First-principles data

## SrGaSiH in #156, biaxially strained by +2.4% in the (10-10) plane, cell otherwise fixed
HSE06 hybrid DFT results
calculated minimum direct band gap: 1.653 eV
energy relative to the unstrained structure: 8.292 meV atom⁻¹
⟨σ_∥⟩ (tension positive): 2.845 GPa

## SrLuFe2O5 in #123
N12 results
density of electronic states g(E) within roughly 0.2 eV on either side of the Fermi level: 0.572 states/eV per atom
spin polarization ratio near the Fermi energy: -48.12 %
maximum local spin moment: 2.533 Bohr magnetons